Computed values

With DFT (PBEsol), we obtain for Cu2InAl3 (space group Fmm2) a volume of 15.6 Å³ per atom.
Calculations on ordered In0.2Ga0.8As (space group Imm2) with DFT (PBE) yield a volume of 24.9 Å³ per atom.